Calculated properties

Ca2Os2O7 (P3121); r²SCAN; modulus of rigidity (G): 82 GPa; tensile modulus: 210 GPa
ordered GaAs0.6P0.4 (No. 5); a photovoltaic cell's simulation (drift-diffusion, with HSE06's gap and AMSET on r2SCAN's bands); PV cell efficiency (lamp illumination): 31.8 %; J–V curve fill factor under lamp irradiation: 79 %; J_sc/P_in under the lamp: 463 mA/W; open-circuit voltage (V_OC) under the lamp: 0.87 V
Nb2O5Sr2 (No. 2); r²SCAN; volumetric mass density: 5.50 g/cm^3; decomposition energy (negative if stable): 87 meV per atom; atomization energy per atom: 6.24 eV/atom
CoCu3PdZn3 (No. 160); r²SCAN; net magnetic moment μ: 0.00 μ_B/atom
SbSe3 (No. 2); r²SCAN; net magnetic moment μ: 0.00 μ_B/atom
Ca6NaNi3O12 (No. 5); r2SCANh; formation energy per atom: -2.31 eV/atom
CRu4 (No. 166), spin-unpolarized; r²SCAN; volumetric mass density: 11.44 g/cm^3; atomization energy per atom: 6.42 eV/atom; DOS at the Fermi level: 0.65 per eV per atom
N3Nb2 (No. 115); r2SCAN+rVV10; net magnetic moment μ: 0.00 μ_B/atom
Mn3CuPo4 (Pccm); r²SCAN (remark: the magnetic order is undecided); net magnetic moment μ: 0.09 μ_B/atom
MoNO7Se (No. 108); r2SCAN+rVV10 (remark: the magnetic order is undecided); maximum on-site magnetic moment: 0.15 Bohr magnetons; saturation magnetization: 0.07 T; magnitude of the spin polarization at the Fermi level: 91 %
O5SiSnZn (No. 1); r2SCAN+rVV10; volume: 11.1 Å3/atom
Al2As2Fe2O17Sr7Ti4 (No. 139), u: 7.2, double counting: fixed, bands: pbesol, kelvin: 600; PBEsol+DMFT at 600 K with U = 7.2 eV and a fixed double counting; smaller of the magnetic-ion shares of the valence and conduction band edge states in DMFT, taken as 0 when no gap exists or a wide band sets it: 0.00 %
La2NiSrTe5 (No. 8); r²SCAN; volumetric mass density: 5.90 g/cm^3; decomposition energy (negative if stable): 107 meV per atom; atomization energy per atom: 4.29 eV/atom
Cs3S10Sc3Ti2 (001) surface (No. 8); r2SCAN+rVV10; γ_surf: 0.36 J m-2
Cu2PdPt (No. 225); r²SCAN; net magnetic moment μ: 0.00 μ_B/atom
BCo2Fe (No. 62); r²SCAN; theoretical bandgap: 0.00 eV
copper molybdate-III (No. 2); r2SCAN+U; maximum on-site magnetic moment: 0.72 Bohr magnetons; saturation magnetization: 0.00 T; energy gain of the FM state over the most stable alternative spin configuration: -12 meV per magnetic atom
Co7Ge3 (310) surface (No. 12); r²SCAN; γ_surf: 1.61 J m-2
Cu3ZrO5 (P-1); r²SCAN; volumetric mass density: 6.14 g/cm^3; decomposition energy (negative if stable): 37 meV per atom; atomization energy per atom: 5.23 eV/atom
ZrNb3Cr2Mn6 (Cm), (11-1) surface; r²SCAN; γ_surf: 2.32 J m-2
Ir2O6Ti (No. 4), spin-unpolarized; r2SCAN+rVV10; volume: 10.5 Å3/atom
CoCrP (No. 189); r²SCAN; formation energy per atom: -0.54 eV/atom
Lu2O4Zn (No. 164); r²SCAN; net magnetic moment μ: 0.00 μ_B/atom
zinc silicate (No. 14); r²SCAN; net magnetic moment μ: 0.00 μ_B/atom